When Mo2NbTi(110) surface in Fm-3m, no. 225 (t_film = 4.5 Å) is calculated with DFT (PBEsol), the surface energy is 2.6 J m-2.

When the (110) surface of Ta3MoN4 in P2/m (12.5 Å film) is calculated with HISS (remark: doubtful: it includes the strain energy of another functional's geometry), the surface energy is 2.6 J m-2.

When the (110) surface of VNi2Ga in P4/mmm (5.6 Å film) is calculated with DFT-LDA (remark: doubtful: it includes the strain energy of another functional's geometry), the surface energy is 2.3 J m-2.

When the (11-20) surface of RuTlTeO6 in P312 (7.9 Å film) is calculated with DFT (r2SCAN) (remark: doubtful: it includes the strain energy of another functional's geometry), the surface energy is 0.6 J m-2.

We ran DFT (PBEsol) on the (010) surface of PbSnSSe in Cm (6.3 Å film) and found that its surface energy is 0.5 J m-2.

When thallous chloride(110) surface in Fm-3m, no. 225 (t_film = 11.2 Å) is calculated with hybrid DFT (HSE06), the surface energy is 0.2 J m-2.

In the lab, InAs (F-43m) shows a surface energy of 0.43 J/m² (single crystal, (110) face, indentation). We ran vdW-DF-cx on rock-salt indium monoarsenide(110) surface in Fm-3m, no. 225 (t_film = 8.0 Å) (remark: doubtful: it includes the strain energy of another functional's geometry) and found that its surface energy is 0.7 J m-2.

We ran vdW-DF-C09 on TaMg2N3(110) surface in C2/c, no. 15 (t_film = 14.9 Å) (remark: doubtful: it includes the strain energy of another functional's geometry) and found that its surface energy is 1.9 J m-2.

We ran DFT (r2SCAN) on TaZr3C2N2(11-20) surface in R-3m, no. 166 (t_film = 8.0 Å) and found that its surface energy is 3.1 J m-2.

We ran mBEEF on CrMo2VN4(11-20) surface in P-6m2, no. 187 (t_film = 6.9 Å) (remark: doubtful: it includes the strain energy of another functional's geometry) and found that its surface energy is 2.5 J m-2.

When the (110) surface of ZrTiPdIn in P4mm (12.8 Å film) is calculated with hybrid DFT (HSE06) (remark: doubtful: it includes the strain energy of another functional's geometry), the surface energy is 1.4 J m-2.

When GaCuAu4(010) surface in Cmmm, no. 65 (t_film = 10.9 Å) is calculated with DFT (PBEsol), the surface energy is 1.0 J m-2.